According to TPSS, Y$_{2}$Re$_{4}$SiGeC$_{2}$ in #38 (remark: doubtful: it includes the strain energy of another functional's geometry) has an E$_{form}$ of -0.4 eV per atom.
At the GGA-PBEsol level, K$_{4}$Sn$_{5}$Si$_{7}$P$_{12}$ in #6 (remark: doubtful: it includes the strain energy of another functional's geometry) shows an E$_{form}$ of -0.2 eV per atom.